DFT results

hexagonal BiCuSr (P-6m2) was studied in PET-OMAD-S (machine-learned potential), where its C44 equals 19.00 GPa, its isotropic Poisson ratio (VRH) equals 0.251, its longitudinal sound speed in the polycrystalline material equals 3.215 km s⁻¹, its vt (polycrystal) equals 1.853 km s⁻¹ and its elastic-constant Debye temperature TD equals 203.4 K.

Within PET-OMAD-S (machine-learned potential), trigonal AlInPSb (P3m1) is found to have a C44 of 22.32 GPa, an isotropic Poisson ratio (VRH) of 0.315, an empirically predicted hardness HV of 3.603 GPa, a longitudinal sound speed in the polycrystalline material of 4.414 km s⁻¹, a vt (polycrystal) of 2.295 km s⁻¹ and an elastic-constant Debye temperature TD of 254.9 K.

hexagonal GaInLa (P-62m) was studied in PET-OMAD-S (machine-learned potential), where its C44 equals 33.73 GPa, its highest Γ-point phonon frequency of the simulation cell equals 164.8 cm-1, its isotropic Poisson ratio (VRH) equals 0.320, its longitudinal sound speed in the polycrystalline material equals 3.590 km s⁻¹, its vt (polycrystal) equals 1.845 km s⁻¹ and its elastic-constant Debye temperature TD equals 211.5 K.

tetragonal AlHfIr2Sr (I-4m2) was studied in SevenNet-0 (machine-learned potential), where its C44 equals 29.44 GPa, its isotropic Poisson ratio (VRH) equals 0.383, its longitudinal sound speed in the polycrystalline material equals 3.776 km s⁻¹, its vt (polycrystal) equals 1.642 km s⁻¹ and its elastic-constant Debye temperature TD equals 199.9 K.

rhombohedral CoFeNi3 (R3m) was studied in PET-OMat-S (machine-learned potential), where its C44 equals 78.83 GPa, its isotropic Poisson ratio (VRH) equals 0.281, its longitudinal sound speed in the polycrystalline material equals 5.747 km s⁻¹, its vt (polycrystal) equals 3.174 km s⁻¹ and its elastic-constant Debye temperature TD equals 474.2 K.

Within GFN1-xTB (tight binding), In3Ga2AlN6 (R3) is found to have a C44 of 30.06 GPa, an isotropic Poisson ratio (VRH) of 0.313 and an empirically predicted hardness HV of 5.504 GPa.

CaBi2O4 (R-3m) was studied in DFT (LDA), where its C44 equals -0.19 GPa.

rhombohedral Cl3InK (R3) was studied in SevenNet-l3i5 (machine-learned potential), where its C44 equals 6.56 GPa and its isotropic Poisson ratio (VRH) equals 0.357.

tetragonal Ag2AlPd2 (I4/mmm) was studied in PET-OMAD-S (machine-learned potential), where its C44 equals 69.26 GPa, its isotropic Poisson ratio (VRH) equals 0.342, its longitudinal sound speed in the polycrystalline material equals 4.514 km s⁻¹, its vt (polycrystal) equals 2.213 km s⁻¹ and its elastic-constant Debye temperature TD equals 299.2 K.

rhombohedral AgCu3Ga4O8 (R-3m) was studied in MACE-MPA-0 (machine-learned potential), where its C44 equals 25.28 GPa, its highest Γ-point phonon frequency of the simulation cell equals 616.1 cm-1, its isotropic Poisson ratio (VRH) equals 0.332, its longitudinal sound speed in the polycrystalline material equals 5.614 km s⁻¹, its vt (polycrystal) equals 2.812 km s⁻¹ and its elastic-constant Debye temperature TD equals 413.0 K.

Within PET-OMat-S (machine-learned potential), trigonal MnRh3Sc2 (P-3m1) is found to have a C44 of 60.94 GPa, an isotropic Poisson ratio (VRH) of 0.295, a longitudinal sound speed in the polycrystalline material of 5.279 km s⁻¹, a vt (polycrystal) of 2.846 km s⁻¹ and an elastic-constant Debye temperature TD of 376.1 K.

tetragonal Mg5Ni (P4/mmm) was studied in EAM (force field) (remark: doubtful: it relaxed to a cell whose proportions differ from the given one's by over 8%), where its C44 equals 28.17 GPa, its isotropic Poisson ratio (VRH) equals 0.311, its longitudinal sound speed in the polycrystalline material equals 5.473 km s⁻¹, its vt (polycrystal) equals 2.868 km s⁻¹ and its elastic-constant Debye temperature TD equals 347.5 K.

tetragonal Au2NiZn3 (P4/mmm) was studied in SevenNet-0 (machine-learned potential) (remark: doubtful: it relaxed to a cell whose proportions differ from the given one's by over 8%), where its C44 equals 4.20 GPa and its isotropic Poisson ratio (VRH) equals 0.475.

Within MACE-MPA-0 (machine-learned potential), Hf5Ru4Zn (P4/mmm) is found to have a C44 of 72.41 GPa, an isotropic Poisson ratio (VRH) of 0.308, a longitudinal sound speed in the polycrystalline material of 4.551 km s⁻¹, a vt (polycrystal) of 2.396 km s⁻¹ and an elastic-constant Debye temperature TD of 308.5 K.

Within MACE-MPA-0 (machine-learned potential), Ti2Co3Ir3 (R-3m) is found to have a C44 of 100.2 GPa, an isotropic Poisson ratio (VRH) of 0.286, a longitudinal sound speed in the polycrystalline material of 5.436 km s⁻¹, a vt (polycrystal) of 2.976 km s⁻¹ and an elastic-constant Debye temperature TD of 416.5 K.

Within DFT-PBEsol, InGaAl3Sb5 (R3m) is found to have a C44 of 23.88 GPa, an isotropic Poisson ratio (VRH) of 0.274, an empirically predicted hardness HV of 4.088 GPa, a longitudinal sound speed in the polycrystalline material of 4.243 km s⁻¹, a vt (polycrystal) of 2.369 km s⁻¹ and an elastic-constant Debye temperature TD of 252.4 K.

Within PET-OMat-S (machine-learned potential), trigonal AlCoCu (P3m1) is found to have a C44 of 54.45 GPa and an isotropic Poisson ratio (VRH) of 0.324.

Within MACE-MPA-0 (machine-learned potential), tetragonal FePdSb2Ti2 (I-42d) is found to have a C44 of 47.63 GPa, a highest Γ-point phonon frequency of the simulation cell of 243.0 cm-1, an isotropic Poisson ratio (VRH) of 0.340, a longitudinal sound speed in the polycrystalline material of 5.188 km s⁻¹, a vt (polycrystal) of 2.553 km s⁻¹ and an elastic-constant Debye temperature TD of 326.0 K.

rhombohedral LaO6ScTi2 (R3) was studied in MACE-MPA-0 (machine-learned potential), where its C44 equals 45.52 GPa, its isotropic Poisson ratio (VRH) equals 0.340, its longitudinal sound speed in the polycrystalline material equals 6.476 km s⁻¹, its vt (polycrystal) equals 3.190 km s⁻¹ and its elastic-constant Debye temperature TD equals 463.8 K.

Within DFT-PBEsol, trigonal Ba2Bi2Sr (P-3m1) is found to have a C44 of 13.76 GPa, a highest Γ-point phonon frequency of the simulation cell of 101.6 cm-1, a ΔE_mix vs. P-3m1 Sr3Bi2 and P-3m1 Ba3Bi2 of 17.09 meV atom⁻¹, an isotropic Poisson ratio (VRH) of 0.314, a longitudinal sound speed in the polycrystalline material of 2.638 km s⁻¹ and a vt (polycrystal) of 1.373 km s⁻¹.

rhombohedral As2K5Li (R-3m) was studied in DFT (r2SCAN), where its C44 equals 2.64 GPa, its isotropic Poisson ratio (VRH) equals 0.321, its longitudinal sound speed in the polycrystalline material equals 3.337 km s⁻¹, its vt (polycrystal) equals 1.712 km s⁻¹ and its elastic-constant Debye temperature TD equals 179.3 K.

Within EAM (force field), rhombohedral AlCu2Ni (R3m) (remark: doubtful: it relaxed to a cell whose proportions differ from the given one's by over 8%) is found to have a C44 of 21.99 GPa, an isotropic Poisson ratio (VRH) of 0.344, a longitudinal sound speed in the polycrystalline material of 4.050 km s⁻¹, a vt (polycrystal) of 1.978 km s⁻¹ and an elastic-constant Debye temperature TD of 283.0 K.

Within MACE-MPA-0 (machine-learned potential), tetragonal HfRh2Y2 (P4/mbm) is found to have a C44 of 44.14 GPa, an isotropic Poisson ratio (VRH) of 0.357, a longitudinal sound speed in the polycrystalline material of 4.088 km s⁻¹, a vt (polycrystal) of 1.929 km s⁻¹ and an elastic-constant Debye temperature TD of 231.7 K.

rhombohedral PbSnO3 (lead metastannate) (R3c) was studied in MACE-MPA-0 (machine-learned potential), where its C44 equals 54.24 GPa, its isotropic Poisson ratio (VRH) equals 0.276, its longitudinal sound speed in the polycrystalline material equals 4.625 km s⁻¹, its vt (polycrystal) equals 2.573 km s⁻¹ and its elastic-constant Debye temperature TD equals 352.5 K.

Within MACE-MPA-0 (machine-learned potential), CrMn2Co (P4/mmm) is found to have a C44 of 120.5 GPa, an isotropic Poisson ratio (VRH) of 0.243, a longitudinal sound speed in the polycrystalline material of 5.990 km s⁻¹, a vt (polycrystal) of 3.491 km s⁻¹ and an elastic-constant Debye temperature TD of 500.9 K.

rhombohedral CrGa2O6Sc (R3) was studied in DFT (r2SCAN), where its C44 equals 89.57 GPa, its maximum local spin moment equals 2.579 μB, its isotropic Poisson ratio (VRH) equals 0.309, its longitudinal sound speed in the polycrystalline material equals 7.878 km s⁻¹, its vt (polycrystal) equals 4.140 km s⁻¹ and its elastic-constant Debye temperature TD equals 635.7 K.

Ti5Ru4Ga (P4/mmm) was studied in DFT-PBEsol, where its C44 equals 97.01 GPa, its isotropic Poisson ratio (VRH) equals 0.293, its longitudinal sound speed in the polycrystalline material equals 6.358 km s⁻¹, its vt (polycrystal) equals 3.441 km s⁻¹ and its elastic-constant Debye temperature TD equals 470.6 K.

NbRu5Si4 (P4/mmm) was studied in PET-OMAD-S (machine-learned potential), where its C44 equals 84.67 GPa, its isotropic Poisson ratio (VRH) equals 0.329, its longitudinal sound speed in the polycrystalline material equals 6.346 km s⁻¹, its vt (polycrystal) equals 3.203 km s⁻¹ and its elastic-constant Debye temperature TD equals 455.8 K.

tetragonal Al4Co2Cu (I4/mmm) was studied in EAM (force field), where its C44 equals 45.13 GPa, its isotropic Poisson ratio (VRH) equals 0.344, its longitudinal sound speed in the polycrystalline material equals 5.282 km s⁻¹, its vt (polycrystal) equals 2.575 km s⁻¹ and its elastic-constant Debye temperature TD equals 355.4 K.

hexagonal AsFe3P2Ti3 (P-62m) was studied in MACE-MPA-0 (machine-learned potential), where its C44 equals 90.17 GPa, its highest Γ-point phonon frequency of the simulation cell equals 377.4 cm-1, its ΔE_mix vs. P-62m TiFeP and P-62m TiFeAs equals 8.102 meV atom⁻¹, its isotropic Poisson ratio (VRH) equals 0.301, its longitudinal sound speed in the polycrystalline material equals 6.867 km s⁻¹ and its vt (polycrystal) equals 3.667 km s⁻¹.

tetragonal BrCl5Rb2Ru (I4mm) was studied in SevenNet-0 (machine-learned potential), where its C44 equals 4.41 GPa, its isotropic Poisson ratio (VRH) equals 0.349, its longitudinal sound speed in the polycrystalline material equals 2.129 km s⁻¹, its vt (polycrystal) equals 1.024 km s⁻¹ and its elastic-constant Debye temperature TD equals 110.2 K.

In3AlAs2Sb2 (R3m) was studied in SevenNet-l3i5+D3(BJ) (machine-learned potential), where its C44 equals 13.99 GPa, its isotropic Poisson ratio (VRH) equals 0.350 and its empirically predicted hardness HV equals 2.476 GPa.